Calculated properties

Ta6Mo5Pd [Immm]
functional: r2SCAN meta-GGA
spectral extent of optical hyperbolicity: 0.00 eV
average interband dielectric loss factor ε″ over the 800–2500 nm band: 58

Co4PtV [No. 191]
functional: r2SCAN meta-GGA
spectral extent of optical hyperbolicity: 0.00 eV
average interband dielectric loss factor ε″ over the 800–2500 nm band: 42

LaLuO2 [No. 166]
functional: r2SCAN meta-GGA
spectral extent of optical hyperbolicity: 0.23 eV
average interband dielectric loss factor ε″ over the 800–2500 nm band: 32

NbPdZn2 [P4/mmm]
functional: r2SCAN meta-GGA
spectral extent of optical hyperbolicity: 0.00 eV
average interband dielectric loss factor ε″ over the 800–2500 nm band: 37

CuMnTe2 [P-4m2]
functional: r2SCAN+rVV10
spectral extent of optical hyperbolicity: 0.00 eV
average interband dielectric loss factor ε″ over the 800–2500 nm band: 5.9

AlCa2Ni4Sn3 [No. 115]
functional: r2SCAN meta-GGA
spectral extent of optical hyperbolicity: 0.00 eV
average interband dielectric loss factor ε″ over the 800–2500 nm band: 30

Ag4Ba2GaZn3 [No. 115]
functional: r2SCAN meta-GGA
spectral extent of optical hyperbolicity: 0.00 eV
average interband dielectric loss factor ε″ over the 800–2500 nm band: 45

Ca2Rh2ZnAl [Ibam]
functional: r2SCAN meta-GGA
spectral extent of optical hyperbolicity: 0.00 eV
average interband dielectric loss factor ε″ over the 800–2500 nm band: 40

La2FeZnN [P4/mmm]
functional: r2SCAN meta-GGA
spectral extent of optical hyperbolicity: 0.00 eV
average interband dielectric loss factor ε″ over the 800–2500 nm band: 38

Ag2CaSn [No. 59]
functional: r2SCAN meta-GGA
spectral extent of optical hyperbolicity: 0.00 eV
average interband dielectric loss factor ε″ over the 800–2500 nm band: 26

Ca2GeIr4Si3 [No. 115]
functional: r2SCAN meta-GGA
spectral extent of optical hyperbolicity: 0.00 eV
average interband dielectric loss factor ε″ over the 800–2500 nm band: 37

Zr2IrAu [P4/mmm]
functional: r2SCAN meta-GGA
spectral extent of optical hyperbolicity: 0.00 eV
average interband dielectric loss factor ε″ over the 800–2500 nm band: 51

Au3La2Sn6 [No. 107]
functional: r2SCAN meta-GGA
spectral extent of optical hyperbolicity: 0.00 eV
average interband dielectric loss factor ε″ over the 800–2500 nm band: 45

Mg3PdRh2 [No. 123]
functional: r2SCAN meta-GGA
spectral extent of optical hyperbolicity: 0.00 eV
average interband dielectric loss factor ε″ over the 800–2500 nm band: 27

Rh5SnY2Zn2 [No. 127]
functional: r2SCAN meta-GGA
spectral extent of optical hyperbolicity: 0.00 eV
average interband dielectric loss factor ε″ over the 800–2500 nm band: 30

Cu2Ge2Sc [No. 129]
functional: r2SCAN meta-GGA
spectral extent of optical hyperbolicity: 0.00 eV
average interband dielectric loss factor ε″ over the 800–2500 nm band: 31

Ga5MgPd6 [No. 65]
functional: r2SCAN meta-GGA
spectral extent of optical hyperbolicity: 0.00 eV
average interband dielectric loss factor ε″ over the 800–2500 nm band: 16

ZrTi2Ni2 [P4/mbm]
functional: r2SCAN meta-GGA
spectral extent of optical hyperbolicity: 0.00 eV
average interband dielectric loss factor ε″ over the 800–2500 nm band: 58

AsSbSe2Sn4 [No. 10]
functional: r2SCAN+rVV10
spectral extent of optical hyperbolicity: 0.00 eV
average interband dielectric loss factor ε″ over the 800–2500 nm band: 14

Pd3S [No. 63]
functional: r2SCAN meta-GGA
spectral extent of optical hyperbolicity: 0.00 eV
average interband dielectric loss factor ε″ over the 800–2500 nm band: 36

Ca3PbPt3Tl2 [No. 38]
functional: r2SCAN meta-GGA
spectral extent of optical hyperbolicity: 0.00 eV
average interband dielectric loss factor ε″ over the 800–2500 nm band: 36

CoIr2La8Ni [No. 65]
functional: r2SCAN meta-GGA
spectral extent of optical hyperbolicity: 0.00 eV
average interband dielectric loss factor ε″ over the 800–2500 nm band: 31

Ga2GeMg8 [No. 12]
functional: r2SCAN meta-GGA
spectral extent of optical hyperbolicity: 0.00 eV
average interband dielectric loss factor ε″ over the 800–2500 nm band: 40

Mg6Rh5Pt [Immm]
functional: r2SCAN meta-GGA
spectral extent of optical hyperbolicity: 0.00 eV
average interband dielectric loss factor ε″ over the 800–2500 nm band: 17